{"formula": "magnesium sulfate", "sg": "Pmn21, #31", "xc": "r2SCAN shifted to the HSE06 gap", "threshold energy for direct absorption of 1 per micrometer [eV]": 9.16, "calculated blueshift of the absorption onset from the bandgap [eV]": 1.34, "threshold energy for direct absorption of 10 per micrometer [eV]": 9.94, "direct absorption coefficient at 589 nm [per μm]": 0.00, "ideal PCE at 0.5 μm absorber thickness (direct transitions only) [%]": 0.0}
{"formula": "CoNi2Sb6", "sg": "P-31m, #162", "xc": "r2SCAN", "V/N [Å3/atom]": 21}